{"compound": "gaseous CoCp(CO)(py)", "system": "py: pyridine", "method": "r2SCAN-D4//PBE0-D3(BJ)", "remark": "a ground state's spin is unsure", "spin-state energy difference E_singlet − E_triplet [kJ/mol]": -37.1}
{"compound": "monoclinic hafnium(IV) oxide", "system": "H–H defect pair (H_i–H_i), total magnetic moment 1 μB for q = -1 and 0 μB for q = -2, metastable configuration at q = -1", "method": "DD-r2SCAN + one-dimensional multiphonon theory with HSE06 coupling", "remark": "one charge is never the lowest (negative U); it has rearranged away from the named sites; the pair isn't bound at some charges; the carrier changes its orbital on the way; the host also self-traps holes; from an extrapolated curve; other routes probably dominate; depends on where the coupling is taken; such values missed their lab check badly, and real capture can be far faster", "hole capture cross-section σp at 300 K via direct multiphonon emission, defect charge q = -2 before capture [cm²]": 1e-17}
{"compound": "Hf6CoBi2", "space_group": "P-62m", "system": "DFT-r2SCAN optimised crystal structure", "method": "r2SCAN+SOC + Boltzmann transport with a constant mean free path", "remark": "the same calculation in r2SCAN missed its lab check; so anisotropic that a polycrystal's value can lie far from the mean", "single-band carrier concentration at 295 K from the absolute value of the mean RH [×10²² cm⁻³]": 0.510}
{"compound": "TiSi2 (titanium disilicide)", "space_group": "Fddd", "system": "free-standing (001) slab, 0.64 nm thick,, a < b < c, 3 atomic layers thick, ordered O adlayer on the top surface at 5.1 atoms/nm²", "method": "RPBE on rescaled r2SCAN geometries", "remark": "this method missed its lab check on elements' work functions", "average work function of the top and bottom surfaces [eV]": 4.21}
{"compound": "one titanium atom on free-standing monolayer 1H-MoSe2 with oxygen in place of one selenium of the upper face", "method": "rev-vdW-DF2 on r2SCAN+rVV10 geometries", "remark": "not checked against measurements; from below, a trap on the path costs more to leave; assumes that the spin changes freely", "permeation barrier through the sheet from the upper side, relative to the adsorption site where the atom lands [eV]": 1.14, "activation energy for passing through the sheet from below, starting from the landing site [eV]": 0.15}
{"compound": "Ru", "space_group": "P63/mmc", "system": "under a constant hydrostatic pressure of 4 GPa, in tension along [0001], other stresses relaxed, stress and strain counted from the hydrostatic state", "method": "RPBE", "remark": "not checked against measurements; in r2SCAN an instability sets in before the peak", "theoretical tensile strength, taken at the first true-stress peak [GPa]": 49.8, "engineering strain at the peak of the tensile stress–strain curve [%]": 17.5}
{"compound": "amorphous InGaZnO4 (a-InGaZnO4)", "system": "Zn atom (bonded to 5 O; 3.94 Å from the defect) at an O vacancy (charge 0; the missing O was bonded to 3 In and 1 Ga; nearest metals In at 1.8 Å, In at 2.0 Å, In at 2.2 Å, Ga at 2.4 Å and Ga at 3.3 Å)", "method": "r2SCAN", "remark": "such values missed their lab check; a learned potential made the glass", "⁶⁷Zn C_Q [MHz]": 29.3, "η (EFG)": 0.57}
{"compound": "[RuO4] in water", "system": "tetrahedral, spin multiplicity 1", "method": "ωB97M-V/SMD//B3LYP-D4 with no outer waters", "IAO partial charge of Ru [e]": 2.08, "average net charge per oxo ligand from IAO population analysis [e]": -0.52}
{"compound": "isolated Au adatom on Co(0001)", "method": "r2SCAN+rVV10", "remark": "this method missed its lab check on metal adatoms", "adatom binding energy relative to the free atom (negative = bound) [eV]": -3.606}
{"compound": "single gas-phase pair of neutral Rb and I atoms", "system": "lowest-energy state found, μ > 0 for I(δ+) polarity", "method": "scalar-relativistic r2SCAN", "dipole moment at a separation of 1.3 Å [D]": -0.14, "dipole moment at a separation of 1.4 Å [D]": -0.33, "dipole moment at a separation of 1.5 Å [D]": 0.61, "dipole moment at a separation of 1.6 Å [D]": 0.28, "dipole moment at a separation of 1.8 Å [D]": -2.09, "dipole moment at a separation of 2 Å [D]": -4.67}
{"compound": "α-quartz SiO2(0001) with 9.7 geminal silanols per nm²", "system": "etch step (*O)2Si(OH)2 + HF(g) → (*O)2SiF(OH) + H2O(g) (HF replacing OH), 1.44 nm² cell", "method": "RPBE//r2SCAN+rVV10", "remark": "r2SCAN+rVV10 missed its lab check on barriers", "E(TS) − E(adsorbed state) [eV]": 1.21, "ETS − E_separated reactants [eV]": 0.92, "ETS − E_products(ads) [eV]": 1.33}
{"compound": "Mn single atom on defective free-standing graphene with one C vacancy", "method": "rev-vdW-DF2 on r2SCAN+rVV10 geometries", "remark": "the same calculation in r2SCAN+rVV10 missed its lab check", "E_sheet + E_free atom − E_sheet+atom at the most stable site [eV]": 6.20, "transition-state energy for penetration relative to the free atom [eV]": -3.41, "energy at the most stable site relative to an adatom on the pristine sheet [eV]": -6.00, "transition-state energy of through-layer migration, adatom on the pristine layer as reference [eV]": -3.21}
{"compound": "In-La co-doped wurtzite AlN with 12.5% In and 12.5% La on the cation sites", "system": "fully relaxed, single Al36In6La6N48 SQS", "method": "PBEsol", "static relative permittivity εr normal to c at constant strain": 11.63, "ε∥(0) for E ∥ c at fixed strain": 14.01}
{"compound": "gas-phase reaction SnH3(OiPr) → SnH3(OH) + propene", "method": "transition-state theory on ωB97M(2)//PBE0-D3(BJ)", "remark": "not checked against measurements", "decadic logarithm of k∞ in s⁻¹ at a temperature of 200 °C": -14.4, "decadic logarithm of k∞ in s⁻¹ at a temperature of 300 °C": -9.5, "decadic logarithm of k∞ in s⁻¹ at a temperature of 400 °C": -6.0}
{"compound": "third intermediate in the aqueous cleavage of the Si-N bond of Si(NH2)F2-N(SiH3)2 (a cluster model of silicon nitride) by HF", "system": "3 further explicit waters, etchant at 1 mol/L, associative path; at this point: adduct", "method": "B3LYP-D4/C-PCM", "silicon–nitrogen separation along the bond to the leaving group [Å]": 1.976, "length of the new Si-O bond [Å]": 1.728, "angle of the new bond relative to the bond to the leaving group [deg]": 93}
{"compound": "aqueous cleavage of the Si-H bond of Si(SiH3)(NH2)(OH)-H (a cluster model of silicon with nitrogen) by HF2⁻", "system": "associative attack at 1 molar etchant, with 3 more water molecules included explicitly", "method": "ωB97M-V/C-PCM//B3LYP-D4", "remark": "this method missed its lab check; the change with temperature is unreliable; probably overstates the barrier, as another protonated group would leave first", "log10 of the Eyring rate constant per bond (s⁻¹) at 80 °C and 1 M etchant": 3.2}